tin germanide SnGe (P6_3mc) by AM05 -> density of states within about 0.2 eV of the Fermi level 0.035 states/eV per atom, energy relative to the P21 structure -60.91 meV/atom
cesium lithium vanadium iodide Cs2LiVI6 (P-3m1), under uniaxial strain of +1% in the [0001] direction by vdW-DF2 -> density of states within about 0.2 eV of the Fermi level 0.721 states/eV per atom, spin polarisation near the Fermi level 99.31 %, largest spin moment on one atom 2.187 μB, energy relative to the unstrained cell 0.319 meV/atom, uniaxial stress, positive in tension 0.238 GPa
In2Au2Sn3 intermetallic (I4/mmm), under uniaxial strain of +1.5% in the [010] direction by mBEEF -> density of states within about 0.2 eV of the Fermi level 0.405 states/eV per atom
perovskite-type SmRh3B by DFT (PBEsol) -> density of states within about 0.2 eV of the Fermi level 2.327 states/eV per atom, spin polarisation near the Fermi level 72.04 %, shear modulus (Hill average) 75.97 GPa, Young's modulus (Hill average) 200.8 GPa, elastic constant C11 339.5 GPa, elastic constant C12 112.0 GPa